{"compound": "NiAs-type CrTe", "space_group": "P63/mmc", "method": "r2SCAN+rVV10", "near-Fermi-level density of states (DOS, window half-width ≈ 0.2 eV) [states/eV per atom]": 0.363, "mean Fermi velocity ⟨vF⟩ [10⁵ m/s]": 4.175, "spin polarisation in the vicinity of the Fermi level [%]": 98.92, "largest single-site spin moment (m_max) [μB]": 3.979, "experiment": "ordered moment = 2.45 μB (NiAs type, for Cr)"}
{"compound": "Au3InSnBi", "space_group": "R3", "method": "r²SCAN", "near-Fermi-level density of states (DOS, window half-width ≈ 0.2 eV) [states/eV per atom]": 0.397}
{"compound": "AuIn2", "space_group": "R-3m", "method": "HSE06", "near-Fermi-level density of states (DOS, window half-width ≈ 0.2 eV) [states/eV per atom]": 0.353, "mean Fermi velocity ⟨vF⟩ [10⁵ m/s]": 13.12}
{"compound": "SbAlPAs", "space_group": "R3m", "method": "r2SCAN+D3(BJ)-ATM", "near-Fermi-level density of states (DOS, window half-width ≈ 0.2 eV) [states/eV per atom]": 0.351}
{"compound": "SrAlO3", "space_group": "Pm-3m", "system": "shear strain of +4.5% between the [110] and [001] directions", "method": "PBEsol", "near-Fermi-level density of states (DOS, window half-width ≈ 0.2 eV) [states/eV per atom]": 0.728, "E_strain [meV/atom]": 4.557, "tangential stress [GPa]": 3.220}
{"compound": "Pt2Mo-type VNi2", "space_group": "Immm", "system": "+3% uniaxial strain along [001]", "method": "r²SCAN", "near-Fermi-level density of states (DOS, window half-width ≈ 0.2 eV) [states/eV per atom]": 0.817, "mean Fermi velocity ⟨vF⟩ [10⁵ m/s]": 3.515, "E_strain [meV/atom]": 7.743, "uniaxial tensile stress (negative in compression) [GPa]": 7.184}
{"compound": "La2InGa3Al4", "space_group": "Amm2", "system": "+1.6% [001] uniaxial strain, lateral dimensions fixed", "method": "HSE06", "near-Fermi-level density of states (DOS, window half-width ≈ 0.2 eV) [states/eV per atom]": 0.437, "E_strain [meV/atom]": 1.889, "uniaxial tensile stress (negative in compression) [GPa]": 1.694}
{"compound": "TaPtS3Se", "space_group": "P3m1", "method": "HSE06+D3(BJ)", "near-Fermi-level density of states (DOS, window half-width ≈ 0.2 eV) [states/eV per atom]": 0.419}
{"compound": "V2Te", "space_group": "P4/nmm", "method": "r2SCAN+D3(BJ)", "near-Fermi-level density of states (DOS, window half-width ≈ 0.2 eV) [states/eV per atom]": 0.834}
{"compound": "Nb2MoAu2", "space_group": "I4/mmm", "method": "r2SCAN-L", "near-Fermi-level density of states (DOS, window half-width ≈ 0.2 eV) [states/eV per atom]": 0.562}
{"compound": "MoAl4", "space_group": "I4/m", "method": "HISS+SOC", "near-Fermi-level density of states (DOS, window half-width ≈ 0.2 eV) [states/eV per atom]": 0.362}
{"compound": "Ti2MoNbC4", "space_group": "P4mm", "method": "LDA", "near-Fermi-level density of states (DOS, window half-width ≈ 0.2 eV) [states/eV per atom]": 0.366}